{"compound": "Ti-substituted Pca2₁ Hf0.5Zr0.5O2, 12.5% of cation sites", "system": "ε = +2% (biaxial), (001) film, Hf14Zr14Ti4O64 SQS supercell, uniform P reversal, oxygen moving across the cation planes via a Pbcm structure", "method": "HSE06 on r2SCAN+rVV10 geometries", "theoretical band gap Eg (at the transition state) [eV]": 4.35}